DFT results

1. rhombohedral Zn2Hf2C in R-3m, #166: r²SCAN energy of formation -0.4 eV per atom
2. AuAlTe2 in Pccm: r2SCAN+rVV10 gap slope with pressure -296 meV/GPa, theoretical gap slope with log volume 4.63 eV, theoretical least direct gap slope with log volume 3.68 eV, hydrostatic bulk modulus 15.6 GPa
3. orthorhombic CuK2Cl2F2 in Cmce, #64: r²SCAN effective density of valence states at 300 K 1e+21 per cm³, distance to the next valence band of its spin 0.00 eV, distance to the valence top of the other spin 0.11 eV
4. monoclinic Au2PtBa8 in C2/m, #12: r²SCAN nearest neighbours (Ba–Pt) 3.11 Å, nearest neighbours (Ba–Au) 3.28 Å
5. monoclinic NpLaK2Te4 in P2/m, #10: r2SCAN+rVV10 nearest neighbours (Np–Te) 3.18 Å, nearest neighbours (La–Te) 3.23 Å, nearest neighbours (K–Te) 3.49 Å
6. monoclinic RuIn2K2O6 in C2/m, #12: r²SCAN net moment 0.2 μB per atom
7. Y5Zn4Al in P4/mmm: r²SCAN volume 23 Å³ per atom
8. orthorhombic Ga9Ni2Y3 in Immm, #71: r²SCAN electrons per atom (filled shells, Y 4d) 2.2, band centre from the Fermi level (filled shells, Y 4d) -2.56 eV, electrons per atom (filled shells, Ni 3d) 8.9, band centre from the Fermi level (filled shells, Ni 3d) -1.97 eV, electrons per atom (filled shells, Ga 4s) 1.0, band centre from the Fermi level (filled shells, Ga 4s) -7.06 eV